low-density a-InGaZnO₄ (ρ = 5.53 g/cm³), O atom (neighbours Ga at 1.85 Å (which has 4 O), In at 2.08 Å (5 O), In at 2.19 Å (4 O); 3.0 Å from the defect) at an O vacancy holding one H (charge 0; as H on metal; the missing O was bonded to 2 In and 1 Ga; nearest metals In at 1.9 Å, Ga at 2.0 Å, In at 2.2 Å, Zn at 3.9 Å and Zn at 3.9 Å)
functional: LAK on r²SCAN geometries
remark: not checked against measurements; a learned potential made the glass; this form is never the stable one in HSE06
isotropic ¹⁷O hyperfine coupling: -66.9 MHz
principal ¹⁷O hyperfine value (smallest in size): -57.5 MHz
principal ¹⁷O hyperfine value (middle in size): -57.9 MHz
principal ¹⁷O hyperfine value (largest in size): -85.3 MHz